DFT results

compound & symmetry & system & functional & result \\
\hline
AuGa5Te8 & No. 5 & Sb replacing Te (site 2 of 4), substituted fraction x = 1/16 & DFT-HSE06 & energy of substitution 1.24 eV \\
Fe2PtNiN & No. 123 & Co replacing Fe, substituted fraction x = 1/12 & r2SCAN+rVV10 & density of states within about 0.4 eV of the Fermi energy 0.587 states/eV per atom; spin polarization near the Fermi level -66.13 %; net spin magnetic moment per cell 38.73 μB; largest local spin magnetic moment μ_spin 2.911 μB \\
Ca2Ir4Ga3Sn & No. 115 & neutral Ga-site vacancy (5-fold site), calculated in a cell of 30 atoms & DFT-HSE06 & density of states within about 0.4 eV of the Fermi energy 0.385 states/eV per atom \\
Hf3Nb3TiC7 & No. 8 & neutral C-site vacancy (site 2 of 7), calculated in a cell of 42 atoms & r2SCAN+SOC & density of states within about 0.4 eV of the Fermi energy 0.230 states/eV per atom \\
MgAgCl3 & No. 148 & neutral Ag-site vacancy, calculated in a cell of 40 atoms & DFT-PBEsol & calculated largest eigenvalue gap in the neighborhood of the Fermi level 2.884 eV; calculated HOMO-LUMO energy gap ΔE_HL 0.000 eV \\
Ag3Al & No. 15 & - & r2SCAN+D3(BJ) & E_form -0.04 eV per atom \\
VRu3 & - & (111) surface slab, ~9 Å thick & DFT-HSE06 & E_vac − E_F 4.69 eV \\
tetragonal SrTiO3 & No. 140 & neutral Sr-on-Ti antisite, calculated in a cell of 40 atoms & DD-r2SCANH & calculated HOMO-LUMO energy gap ΔE_HL 2.727 eV; net spin magnetic moment per cell 2 μB; largest local spin magnetic moment μ_spin 0.479 μB \\